Formula, System, Theory, Remark, Result
Si(100)-(2×1):H with H–Si–Si–H dimers, "C atom (in C3H9HfO3; bonded to 3 H and O; one of 3 alike) of the adsorbed product of the step Si-H* + Hf(OMe)4 → Si-Hf(OMe)3* + MeOH, coverage 0.85 × 10¹⁴ cm⁻²", r2SCAN+rVV10, the product may have lower forms, bond distance R(C–H) 1.09 angstrom; bond distance R(C–O) 1.40 angstrom; height above the topmost non-hydrogen atom of the adsorbate-free surface 3.8 angstrom
aqueous cleavage of the B-O bond of [B(OH)F2-OSiH3]⁻ (a cluster model of borosilicate glass) by water, "3 further explicit waters, in pure water, dissociative path", LC-ωPBE-D3(BJ)/SMD//B3LYP-D4, "this method missed its lab check; no saddle was found, so a constrained structure stands in for it", "Gibbs energy of the first transition state relative to the separated reactants (B-O breaks, 25 °C) 113.6 kJ/mol"
non-crystalline SiO₂ with 4.1 surface OH groups per square nanometer, "tetrakis(dimethylamido)hafnium adsorbed on a full inhibitor layer of 2,2,6,6-tetramethyl-3,5-heptanedione (enol) (bound by Hthd + OH* → C11H19O2* + H2O; 1.4 per nm²), less one molecule per cell,, 1.45 nm² supercell, gas pressure 10 Pa", transition-state theory on HSE06-D3(BJ)//r2SCAN+rVV10, not checked against measurements; one patch of a glass that a learned potential made; the slab has a lower form; with estimated vibrations, "log10(θ) at adsorption-desorption equilibrium for the intact molecule, 250 °C, reactions ignored -8.1"
O vacancy with added H and F near the interface of amorphous Al2O3 on bixbyite In2O3(001), "in the bixbyite In₂O₃ region, d = 0.0 Å from interface 1", HSE06, one site in one model; one charge is only metastable; this method missed its lab check, thermodynamic charge transition level ε(+2/0) above the valence-band maximum of bixbyite In₂O₃ 3.26 eV